We ran r2SCAN with HSE06's opening on amorphous SiO₂/predominantly crystalline HfO₂ with an oxide layer of 75% barium and 25% polonium (remark: a learned potential made the glass) and found that its calculated energy gap of the slab is 4.047 eV. We ran r2SCAN with HSE06's opening on amorphous SiO2/largely crystalline HfO2 with an oxide layer of 75% Th and 25% B (remark: a learned potential made the glass) and found that its calculated energy gap of the slab is 5.113 eV. We ran r2SCAN with HSE06's opening on amorphous SiO₂/predominantly crystalline HfO₂ with an oxide layer of 75% lutetium and 25% zirconium (remark: a learned potential made the glass) and found that its calculated energy gap of the slab is 4.926 eV. When amorphous SiO₂/predominantly crystalline HfO₂ with an oxide layer of 50% silver and 50% magnesium is calculated with r2SCAN with HSE06's opening (remark: a learned potential made the glass), the calculated energy gap of the slab is 3.685 eV. When amorphous SiO₂/predominantly crystalline HfO₂ with an oxide layer of 75% dysprosium and 25% titanium is calculated with r2SCAN with HSE06's opening (remark: a learned potential made the glass; 4f levels left out), the calculated energy gap of the slab is 4.654 eV. When amorphous SiO₂/predominantly crystalline HfO₂ with an oxide layer of 75% magnesium and 25% praseodymium is calculated with r2SCAN with HSE06's opening (remark: a learned potential made the glass; 4f levels left out), the calculated energy gap of the slab is 4.899 eV. When amorphous SiO₂/predominantly crystalline HfO₂ with an oxide layer of 75% tungsten and 25% strontium is calculated with r2SCAN with HSE06's opening (remark: a learned potential made the glass), the calculated energy gap of the slab is 3.793 eV. When a-SiO₂/largely crystalline HfO₂ with a mixed AlO_x–TiO_x layer (50% Al, 50% Ti, dose 3.6×10¹⁴ cations/cm²) is calculated with r2SCAN with HSE06's opening (remark: a learned potential made the glass; this method failed its lab check), the calculated energy gap of the slab is 4.638 eV. We ran r2SCAN with HSE06's opening on a-SiO₂/largely crystalline HfO₂ with a mixed PrO_x–TiO_x layer (50% Pr, 50% Ti, dose 3.6×10¹⁴ cations/cm²) (remark: a learned potential made the glass; this method failed its lab check; 4f levels left out) and found that its calculated energy gap of the slab is 4.618 eV. We ran r2SCAN with HSE06's opening on a-SiO₂/largely crystalline HfO₂ with a mixed AgO_x–SrO_x layer (50% Ag, 50% Sr, dose 10.9×10¹⁴ cations/cm²) (remark: a learned potential made the glass; this method failed its lab check) and found that its calculated energy gap of the slab is 3.206 eV. When amorphous SiO₂/predominantly crystalline HfO₂ with an oxide layer of 50% dysprosium and 50% lutetium is calculated with r2SCAN with HSE06's opening (remark: a learned potential made the glass; 4f levels left out), the calculated energy gap of the slab is 4.971 eV. When amorphous SiO2/largely crystalline HfO2 with an oxide layer of 75% Al and 25% Te is calculated with r2SCAN with HSE06's opening (remark: a learned potential made the glass), the calculated energy gap of the slab is 4.580 eV.